Simulation summary

## SrAlP [P4/nmm], on the lattice of SrSnP
r²SCAN results
average nearest-neighbor distance: 2.538 Å
first-shell ⟨d⟩ at the Al site: 2.257 Å

## orthorhombic BaCl₂ [#62], (100)-plane biaxial strain: -2.25%, cell clamped out of plane
GGA-PBEsol results
average nearest-neighbor distance: 3.028 Å
shortest Cl–X distance (X in the first shell): 2.965 Å
maximum first-shell bond length around chlorine: 3.745 Å

## orthorhombic KLaTi₂O₆ [#25]
r²SCAN results
remark: doubtful
average nearest-neighbor distance: 2.081 Å

## trigonal Pt₂Al₃ [#164], cell parameters taken from Pt₂Ga₃
GGA-PBE results
average nearest-neighbor distance: 2.565 Å
first-shell ⟨d⟩ at the Al site: 2.813 Å

## MoReSe₄, 2D form
GGA-PBE results
average nearest-neighbor distance: 2.526 Å
geometric thickness (center to center of the outermost atoms): 3.576 Å
cell length a: 3.251 Å
cell length b: 5.789 Å
mean bond length between the Se site and its 3 nearest neighbours: 2.549 Å

## GeSSe, 2D form
GGA-PBE results
average nearest-neighbor distance: 2.495 Å
geometric thickness (center to center of the outermost atoms): 2.907 Å
cell length a: 3.541 Å
mean bond length between the Ge site and its 6 nearest neighbours: 2.509 Å

## monoclinic WSSe [#10], cell parameters taken from CrSSe
rev-vdW-DF2 results
average nearest-neighbor distance: 2.451 Å
mean bond length between the W site and its 6 nearest neighbours: 2.476 Å

## orthorhombic WMo₂VS₈ [#25], (100)-plane biaxial strain: -2.25%, cell clamped out of plane
PBE+D3(BJ) results
average nearest-neighbor distance: 2.361 Å
shortest S–X distance (X in the first shell): 2.333 Å
maximum first-shell bond length around sulfur: 2.399 Å

## rhombohedral Cr₃NiO₆ [#146], cell parameters taken from Ti₃NiO₆
GGA-PBE results
average nearest-neighbor distance: 1.997 Å
mean bond length between the Cr site and its 6 nearest neighbours: 2.022 Å

## Y3In2Al3N8 [Cm], -2.4% biaxial strain in the (001) plane, other dimensions held
GGA-PBEsol results
average nearest-neighbor distance: 2.152 Å
shortest N–X distance (X in the first shell): 2.075 Å
maximum first-shell bond length around nitrogen: 2.391 Å

## monoclinic SnGeSi [#8], (100)-plane biaxial strain: +2.4%, cell clamped out of plane
GGA-PBE results
average nearest-neighbor distance: 2.553 Å
shortest Sn–X distance (X in the first shell): 2.616 Å
maximum first-shell bond length around tin: 2.829 Å

## SnS, sheet, -1.5% biaxial strain in its plane
LDA results
average nearest-neighbor distance: 2.542 Å
geometric thickness (center to center of the outermost atoms): 3.002 Å
shortest S–X distance (X in the first shell): 2.542 Å
maximum first-shell bond length around sulfur: 2.773 Å

## cubic SrTiO₃, uniaxial ε_[001] = -1.5%, ε⊥ = 0
GGA-PBEsol results
average nearest-neighbor distance: 2.094 Å
shortest Sr–X distance (X in the first shell): 2.734 Å
maximum first-shell bond length around strontium: 2.755 Å

## monoclinic Ta₅TiC₆ [#12], (001)-plane biaxial strain: +2.4%, cell clamped out of plane
GGA-PBEsol results
average nearest-neighbor distance: 2.228 Å
shortest Ti–X distance (X in the first shell): 2.230 Å
maximum first-shell bond length around titanium: 2.257 Å

## orthorhombic LaYCuO₄ [#39], (010)-plane biaxial strain: +2.4%, cell clamped out of plane
GGA-PBE results
average nearest-neighbor distance: 2.120 Å
shortest La–X distance (X in the first shell): 2.261 Å
maximum first-shell bond length around lanthanum: 2.996 Å

## InHgAsS3 [Cc], on the lattice of AgHgAsS3
GGA-PBE results
average nearest-neighbor distance: 2.419 Å
mean bond length between the In site and its 4 nearest neighbours: 2.936 Å